DFT results

With r²SCAN, we obtain for a neutral B interstitial in ordered CoGe₀.₃₇₅Si₀.₆₂₅ (R3) (relative to the pure elements, supercell of 64 atoms) an E_f of 2.6 eV.

With PBEsol+DMFT, we obtain for the (100) Ti₂VSi₂Ge surface (Cmmm) (10.6-Å-thick slab) a maximum dynamically screened moment of a d shell in the paramagnetic state of 0.268 μ_B, a largest instantaneous d-electron local moment of 1.869 μ_B and a quasiparticle mass enhancement 1/Z of 1.215.

Calculations on the (110) surface of YScAuAg (P4mm) (9.7 Å film) with TM yield a work function Φ of 3.5 eV.

With BLYP, we obtain for the (11-20) SrAgBi surface (R-3m) (5.0-Å-thick slab) (remark: doubtful: it includes the strain energy of another functional's geometry) a surface energy σ of 0.5 J/m².

With HISS+SOC, we obtain for the (11-20) surface of CsMgTlCl6 (P312) (9.9 Å film) a calculated smallest valence-to-conduction band gap at the same k-point of 3.764 eV.

With vdW-DF3-opt2, we obtain for a neutral Na-on-Ag antisite (site 2 of 2) in NaAg2SbBr6 (R3) (30-atom cell, from the pure elements) (remark: doubtful: it includes the strain energy of another functional's geometry) an E_f of -2.6 eV.

Calculations on the neutral Cu vacancy in copper(III) fluoride (P6₃22) (24 atoms/cell) with MVS (remark: doubtful: the cells may be in different spin or electronic states, so their differences needn't come from the stated change) yield a M_tot per cell of 0.433 μ_B.

Calculations on Ba₄Mg₄PbGe₃ (I4mm) with PET-OMAD-S (machine-learned potential) yield a ΔHf of -0.5 eV per atom.

With r²SCAN, we obtain for neutral vanadium on the Pd site (site 5 of 5) in VPd₁₄Ga (P4/mmm) (32 atoms/cell) an average outward displacement of the defect's nearest neighbors of -0.058 Å and a displacement d_max of the most displaced host atom of 0.344 Å.

With HISS, we obtain for the (11-20) surface of SrMg2As2 (P-3m1) (4.4 Å film) a calculated energy gap of 2.2 eV.

With GGA-PBEsol, we obtain for Sb substituting for Se in Pb2Cd2S3Se (R-3m) (1 in 4) a calculated width of the largest electronic gap close to EF of 0.229 eV and a calculated energy of the lowest unoccupied state relative to the highest occupied state of 0.000 eV.

Calculations on the (100) surface of AgCu2PSe4 (I-42m) (5.7 Å film) with N12-SX yield a calculated smallest valence-to-conduction band gap at the same k-point of 2.450 eV.

Calculations on a neutral Li interstitial in TaNbSi₃C₅ (P3m1) (40 atoms/cell) with HSE yield a D(E) averaged from about 0.4 eV below to about 0.4 eV above EF of 0.229 states/eV per atom.

With SOGGA, we obtain for neutral Co on the Cu site in CoNi₂Cu (P4/mmm) (relative to the pure elements, supercell of 32 atoms) (remark: doubtful: it includes the strain energy of another functional's geometry) an E_f of 0.3 eV.

With DD-RSH-CAM, we obtain for the neutral O vacancy (next to 1 Hf and 2 Zn) in Zn₄HfSnO₈ (P2/m) (28 atoms/cell) a calculated width of the largest electronic gap close to EF of 2.680 eV and a calculated energy of the lowest unoccupied state relative to the highest occupied state of 2.680 eV.

Calculations on Hg substituting for Tl (site 1 of 2) in CsRbTl2I4 (P2/m) (1 in 8) with r²SCAN+rVV10 yield a M_tot per cell of 1 μ_B and a maximum local spin moment of 0.447 μ_B.